We ran HSE06 on vacancy-compensated Eu-doped Pca2₁ HfO₂, Eu on 18.8% of cation sites and vacancies on 4.69% of O sites (stress-free, one quasi-random Hf26Eu6O61 cell, single domain, axis 1 the long one and 3 along the polarization as counted from fluorite) (remark: not checked against measurements; the polar phase is strongly distorted; a more distorted form of the stress-free polar phase is lower) and found that its C11 is 304 GPa, its C22 is 366 GPa, its C33 is 369 GPa, its C23 is 123 GPa, its C13 is 105 GPa and its C12 is 119 GPa. When vacancy-compensated Pr-doped Pca2₁ HfO₂, Pr on 18.8% of cation sites and vacancies on 4.69% of O sites (stress-free, one quasi-random Hf26Pr6O61 cell, single domain, axis 1 the long one and 3 along the polarization as counted from fluorite) is calculated with PBEsol (remark: not checked against measurements; the polar phase is strongly distorted), the C11 is 337 GPa, the C22 is 348 GPa, the C33 is 346 GPa, the C23 is 131 GPa, the C13 is 116 GPa and the C12 is 130 GPa.